Simulation summary

Within LAK on r²SCAN geometries, an O atom (bonded to 1 In, 1 Ga and 2 Zn at 1.83 to 2.26 Å) in a-InGaZnO (In:Ga:Zn = 2:1:2) (defect-free, quenched sample 2) (remark: such values missed their lab check; a learned potential made the glass) is found to have a ¹⁷O quadrupole coupling C_Q (eQV_zz/h) of -1.30 MHz.